Computed values

Within HSE06, a substitutional Tc impurity at the Si site (Tc(Si)) in β-trisilicon tetranitride (charge +2, spin 1/2, about Cs symmetry, nucleus: N with 2 Si at 1.78 to 1.81 Å and 1 Tc at 1.82 Å, 1.82 Å from the atom with the most spin, mean of 2 alike) is found to have a ¹⁴N principal hyperfine coupling constant (smallest in magnitude) of -0.02 MHz, a ¹⁴N A-tensor eigenvalue of intermediate magnitude of -4.31 MHz, a ¹⁴N HFC tensor principal value of greatest magnitude of -7.59 MHz and a core-polarization correction to the ¹⁴N Fermi-contact hyperfine coupling of 0.57 MHz. Within HSE06, O on N's site next to a vacancy of N in BN (space group F-43m) (charge +1, spin 1/2, about Cs symmetry, nucleus: N with 4 B at 1.54 to 1.56 Å, 2.54 Å from the atom with the most spin, mean of 2 alike) (remark: this charge is never the stable one) is found to have a ¹⁴N principal hyperfine coupling constant (smallest in magnitude) of 10.7 MHz, a ¹⁴N A-tensor eigenvalue of intermediate magnitude of 10.8 MHz, a ¹⁴N HFC tensor principal value of greatest magnitude of 16.7 MHz and a core-polarization correction to the ¹⁴N Fermi-contact hyperfine coupling of -1.41 MHz. Within HSE06, a Zn–Zn defect pair (Zn(Al)–Zn(Al)) in 2H-aluminium nitride (charge -1, spin 1/2, about Cs symmetry, nucleus: N with 2 Al at 1.86 Å and 2 Zn at 2.03 to 2.10 Å, with the most spin) is found to have a ¹⁴N principal hyperfine coupling constant (smallest in magnitude) of -12.0 MHz, a ¹⁴N A-tensor eigenvalue of intermediate magnitude of -12.7 MHz, a ¹⁴N HFC tensor principal value of greatest magnitude of 72.2 MHz and a core-polarization correction to the ¹⁴N Fermi-contact hyperfine coupling of -28.3 MHz.